CSi3 (space group P3m1) was studied in DFT-r2SCAN, where its density of states within about 0.4 eV of the Fermi level equals 0.145 states/eV per atom.
Within DFT-r2SCAN, PdNi5Te6Se2 (space group R3m) (at 2 GPa) is found to have a change in volume of -2.176 %.
Within DFT-PBEsol, ZnRu4V2Si (space group P4/nmm) (+1.5% isotropic strain within the (100) plane) is found to have a density of states within about 0.4 eV of the Fermi level of 0.354 states/eV per atom, an energy relative to the unstrained cell of 7.333 meV/atom and a mean in-plane stress, positive in tension of 6.111 GPa.
Within SevenNet-l3i5 (machine-learned potential), FeMo4Hf5 (space group P4/mmm) is found to have a bulk modulus of 174 GPa.
Within PET-MAD-S 1.6 (machine-learned potential), LiRb2NF6 (space group Fm-3m) is found to have a shear modulus (Hill average) of 21.28 GPa, a Young's modulus (Hill average) of 56.12 GPa, an elastic constant C11 of 61.90 GPa, an elastic constant C12 of 46.51 GPa, an elastic constant C44 of 40.81 GPa and a Poisson's ratio (Hill average) of 0.319.
Within r2SCAN+rVV10, ZnNaI3 (space group C2/m) is found to have an onset of strong absorption (10 per μm) of 3.561 eV, a reflectance at 589 nm of 13.77 %, a refractive index at 589 nm of 2.180, an extinction coefficient at 589 nm of 0.000, a refractive index at 193 nm of 2.450 and an extinction coefficient at 193 nm of 1.510.
La2Ni4CuSi3 (space group P-4m2) was studied in DFT-PBEsol, where its reflectance at 589 nm equals 53.44 %, its refractive index at 589 nm equals 2.480, its extinction coefficient at 589 nm equals 3.033, its refractive index at 193 nm equals 1.641 and its extinction coefficient at 193 nm equals 1.864.
Ga5FeOs4 (space group P4/mmm) was studied in DFT-PBEsol, where its magnetic moment equals 0.10 μB/atom.